formula & space group & case & functional & result \\
\hline
ordered Ga$_{1.5}$Al$_{0.5}$O$_{3}$ & Cm, No. 8 & under uniaxial strain of -0.75% in the [001] direction & PBE & ΔE vs. the undeformed cell 0.460 meV atom⁻¹; uniaxial tensile stress (negative in compression) -1.728 GPa \\
AgCu$_{5}$Sb$_{2}$ & Amm2, No. 38 & - & RPBE & density of states within about 0.2 eV of the Fermi energy 0.251 states/eV per atom \\